Simulation summary

## a-SiO₂ surface at a coverage of 4.1 F nm⁻², etch step (*O)2SiF2 + CHF3(g) → (*O)SiF3 + *OCHF2 (CHF3 breaking the Si-O back bond), at the Si that starts bonded to F at 1.56, F at 1.58, O at 1.60 and O at 1.61 Å, whose 1.61 Å bond breaks, 1.45 nm² cell
r2SCAN+rVV10 results
remark: one edge is a state of the slab's back; one patch of a glass that a learned potential made; one site of one small amorphous model; the surface is metastable, as it has a lower form
E_HOMO − E_vac of the slab before reaction: -8.84 eV
lowest unoccupied level of the slab relative to the vacuum level before reaction: -2.35 eV

## alpha-aluminium, W_Al center
r²SCAN results
remark: the same calculation in PBEsol missed its lab check
relaxation volume: -3.0 Å3
biaxial strain coefficient of the formation energy, (111) plane, tensile strain positive: 20 meV/%
strain coefficient of the formation energy for uniaxial stress along [100], tension positive: 6 meV/%

## Ir(C2H4)2Cp adsorbed on Al/Ir-terminated IrAl(110)
rev-vdW-DF2 results
change in zero-point vibrational energy (ZPVE) upon adsorption: 0 eV
Bader charge on the adsorbate (net): 0.18 e
change in work function due to adsorption of one adsorbate per 1.79 nm²: -0.83 eV
highest adsorbate normal-mode frequency (harmonic approximation): 3152 1/cm

## Cl at the Σ5 (001) twist grain boundary in fcc Cu, one solute atom per 0.64 nm²
GGA-PBEsol results
remark: only its sign in r2SCAN was checked against measurements
Rice-Wang strengthening energy per solute atom (positive = strengthening, negative = embrittling), solute left at its as-cleaved site: -2.55 eV